- uncovered W(110) vs. NH<sub>2</sub>/NH-terminated amorphous Si<sub>3</sub>N<sub>4</sub> (4.3 and 4.3 per nm² respectively), initial uptake of bis(cyclopentadienyl)dimethylhafnium after the inhibitor (dimethylamino)trimethylsilane (100 Pa; a full layer wherever it stays), precursor at 10 Pa: transition-state theory on r2SCAN+rVV10 (no better than guessing on published processes) (remark: this method missed its lab check on sticking probabilities; first steps on ideal surfaces, not a film's selectivity; one patch of a glass that a learned potential made; the limits are for a further step that takes 1 s or no time; the slab has a lower form; this approach missed its lab check on selectivity; uptake on W(110) is rough) lower limit of log10 of the uptake rate on W(110) over that on Si3N4 (350 °C) -11.1, upper limit of log10 of the uptake rate on W(110) over that on Si3N4 (350 °C) -9.6